Pt(111) deposited on LaPO4(010) was studied in r2SCAN+rVV10, where its interface spacing equals 2.11 Å.

Pb(111) deposited on HfGeO4(001) was studied in r2SCAN+rVV10 (remark: this method failed a lab check: a work of adhesion's change between two substrates), where its W_sep equals 0.39 J m⁻², its adhesion energy Wad (capped at twice the metal's surface energy) equals 0.39 J m⁻² and its contact angle equals 99 deg.

the amorphous-SiO2/mostly crystalline HfO2 interface with an oxide layer of Be and La in a 50:50 ratio at a dose of 3.6×10¹⁴ cations per cm² was studied in r²SCAN (remark: a learned potential made the glass; this method failed its lab check), where its ΔVt equals -0.301 V, its Δt (thickness added to the stack) equals 1.045 Å and its per-cation energy referenced to the corresponding crystalline oxide equals -0.011 eV.

Within r²SCAN, ScCo on InP(110) is found to have an areal energy density of the interface of -0.75 J m⁻².

Within HSE06+SOC, the ZnSe/Hg0.5Zn0.4375Mg0.0625S heterojunction, (110) orientation, at the in-plane lattice constant of ZnSe is found to have a conduction band offset Ec(second layer) − Ec(first layer) of -0.960 eV, a valence band offset Ev(first layer) − Ev(second layer) of 0.270 eV, a theoretical bandgap of the first layer of 2.323 eV and a theoretical bandgap of the second layer of 1.634 eV.

trigonal GeO2(10-10) on top of hexagonal WC(11-20) was studied in r2SCAN+rVV10 (remark: this method missed its lab check), where its out-of-plane static εr of the film equals 6.43.

Within r2SCAN+rVV10 with HSE06 band edges, a film of tetragonal Ti2N(210) on hexagonal Si3N4(10-10) (remark: this method failed a lab check: a barrier's change between two metals on one substrate) is found to have an electron injection barrier of 3.11 eV and a hole injection barrier of 2.68 eV.

the β-(AlxGa1−x)2O3 (x = 0.375)/β-Al1.5In0.25Ga0.25O3 heterojunction, (001) orientation, at the in-plane lattice constant of β-Al1.5In0.25Ga0.25O3 was studied in a dielectric-dependent hybrid+SOC (remark: this method failed a lab check: barrier for holes), where its valence band offset Ev(first layer) − Ev(second layer) equals 0.186 eV.

GeS on GaS was studied in r2SCAN+rVV10 with HSE06 band edges (remark: this method failed a lab check: barrier for holes), where its valence band offset Ev(bottom layer) − Ev(top layer) equals -1.341 eV.

amorphous Be0.9Hf0.1O1.1 in contact with Si was studied in r²SCAN (remark: a learned potential made the glass; this method failed its lab check), where its mass density of the insulator equals 3.712 g cm⁻³ and its electronic dielectric constant of the gate insulator equals 2.912.

Within r2SCAN+rVV10 with HSE06 band edges, I4/mcm Ta2Si(101) on P21/c TaON(111) (remark: this method failed a lab check: a barrier's change between two metals on one substrate) is found to have an electron injection barrier of 0.24 eV and a hole injection barrier of 2.84 eV.

orthorhombic GeSe(100) grown on trigonal GeO2(10-11) was studied in r2SCAN+rVV10 with HSE06 band edges, where its valence band offset Ev(film) − Ev(substrate) equals 3.40 eV and its conduction band offset Ec(film) − Ec(substrate) equals -0.70 eV.

P63/mmc RhTe(10-10) on Pbam PbZrO3(001) was studied in r2SCAN+rVV10 (remark: this method failed a lab check: work of separation), where its W_sep equals 0.41 J m⁻².

the Mo3Ga/GaN(10-10) contact was studied in r2SCAN with HSE06 band edges (remark: this method failed its lab check), where its electron injection barrier equals 0.78 eV and its hole injection barrier equals 2.37 eV.

rhombohedral LiRhO2(0001) grown on paraelectric BaAl2O4(0001) was studied in r2SCAN+rVV10 with HSE06 band edges, where its valence band offset Ev(film) − Ev(substrate) equals 2.85 eV and its conduction band offset Ec(film) − Ec(substrate) equals 0.60 eV.

the Si1−xGex (x = 0.5)/Si1−xGex (x = 0.8125) heterojunction, (001) orientation, at the in-plane lattice constant of Si0.5Ge0.5 was studied in HSE06+SOC, where its conduction band offset Ec(second layer) − Ec(first layer) equals 0.173 eV, its valence band offset Ev(first layer) − Ev(second layer) equals -0.328 eV, its theoretical bandgap of the first layer equals 0.968 eV and its theoretical bandgap of the second layer equals 0.812 eV.

the BaTiO3/BiAlxSc1−xO3 (x = 0.5) heterojunction, (001) orientation, at the in-plane lattice constant of BaTiO3 was studied in a dielectric-dependent hybrid+SOC, where its valence band offset Ev(first layer) − Ev(second layer) equals -0.165 eV, its theoretical bandgap of the first layer equals 3.187 eV and its theoretical bandgap of the second layer equals 3.537 eV.

TaN(11-20) (P-6m2) on top of rhombohedral Ni3C(01-12) was studied in r2SCAN+rVV10, where its W_sep equals 4.14 J m⁻², its shortest distance across the interface equals 1.84 Å and its work function difference (film minus the substrate) equals 0.06 eV.

V3Pd on an amorphous HfO2 substrate was studied in r2SCAN with HSE06 band edges (remark: a learned potential made the glass; doubtful), where its hole injection barrier equals 3.954 eV.

Within r2SCAN+rVV10, Fm-3m Co2MnSi(110) on Pnma YScO3(100) is found to have a shortest distance across the interface of 1.90 Å and an interface dipole Δ of 1.21 eV.

Within r2SCAN with HSE06 band edges, LaRh2 on Si(001) (remark: this method failed its lab check) is found to have an electron injection barrier of 0.52 eV and a hole injection barrier of 0.60 eV.

hydrogen interstitial at the NiSi0.5Ge0.5(10-1)/Si0.5Ge0.5(111) interface (1.88×10¹⁴ cm⁻²) was studied in HSE06 (remark: an idealized interface; the same calculation in r2SCAN failed its lab check), where its ΔE_seg (Si0.5Ge0.5 bulk → interface) equals -1.63 eV, its ΔE_seg (NiSi0.5Ge0.5 bulk → interface) equals -0.63 eV, its site-energy difference ΔE (NiSi0.5Ge0.5 interior − Si0.5Ge0.5 interior) equals -1.00 eV and its ΔΦBn (doped − undoped) equals 0.24 eV.

Within r²SCAN, TiN(001) film on In0.5Ga0.5As(001) substrate, C on the As site at the interface (1.44×10¹⁴ cm⁻²) (remark: the Fermi level reaches a band edge; an idealized interface; this method failed its lab check on Si and Ge) is found to have an electron Schottky barrier height of 0.35 eV and a p-type Schottky barrier height of -0.06 eV.

Within r2SCAN+rVV10 with HSE06 band edges, a film of fcc Cu(110) on cubic CdSe(110) (remark: this method failed a lab check: a barrier's change between two metals on one substrate) is found to have an electron injection barrier of -0.18 eV and a hole injection barrier of 1.57 eV. As measured, Cu on CdSe has a Schottky barrier for electrons of 0.33 eV (300 K).